Computed values

Q: What does hybrid DFT (HSE06) give for Zn6SeSTe4 in I222?
A: The distance from sulfur to the furthest atom in its first coordination sphere is 2.454 Å.

Task: estimate the DFT (r2SCAN) result for MgZn2S2Te in Imm2 (-0.8% uniaxial strain along [100]).
Answer: distance from sulfur to the furthest atom in its first coordination sphere 2.453 Å and mean ε_trans 0.221 %

Task: estimate the HSE06+D3 result for HfZrS3Se in Pm (-2% uniaxial strain along [001]).
Answer: distance from sulfur to the furthest atom in its first coordination sphere 2.558 Å and mean ε_trans 0.330 %

Task: estimate the DFT (r2SCAN) result for Cu3PS4 in Pmn21.
Answer: distance from sulfur to the furthest atom in its first coordination sphere 2.323 Å

Q: What does DFT (r2SCAN) give for SnKS3 in P-1?
A: The distance from sulfur to the furthest atom in its first coordination sphere is 2.598 Å.

Task: estimate the DFT (PBEsol) result for AgMnInS3 in P1 (+2% biaxial strain in the (001) plane).
Answer: distance from sulfur to the furthest atom in its first coordination sphere 2.540 Å and out-of-plane strain ε_⊥ for the (001) orientation -2.137 %

Task: estimate the DFT (r2SCAN) result for SnCdAg2S4 in Pm (+1.5% uniaxial strain parallel to [100]).
Answer: distance from sulfur to the furthest atom in its first coordination sphere 2.745 Å and mean ε_trans -0.561 %

Q: What does DFT (r2SCAN) give for InS in Pnnm (+0.5% equibiaxial strain in (001))?
A: The distance from sulfur to the furthest atom in its first coordination sphere is 2.558 Å and the out-of-plane strain ε_⊥ for the (001) orientation is -0.157 %.

Q: What does DFT (r2SCAN) give for Bi3AgS6 in P-1?
A: The distance from sulfur to the furthest atom in its first coordination sphere is 3.052 Å.